Simulation summary

At the AM05 level, Ruddlesden–Popper Ba3Sn2O7 shows a volume per atom of 15.7 Å3/atom.

At the PBE level, a 2D sheet of TiVSe2Te2 (under an in-plane biaxial strain of -1%) shows a density of states within about 0.2 eV of the Fermi energy of 0.546 states/eV per atom, a degree of spin polarisation around EF of 35.32 % and a maximum atom-resolved spin moment of 1.113 Bohr magnetons.

At the PBEsol level, Fe4Co3Ni intermetallic [I4/mmm] (+2.4% biaxial strain parallel to (100)) shows a calculated Eg of 0.00 eV.

According to rVV10, the lead lanthanum tantalum oxide Pb2LaTaO6 [Pmm2] has a formation energy per atom of -2.41 eV atom⁻¹.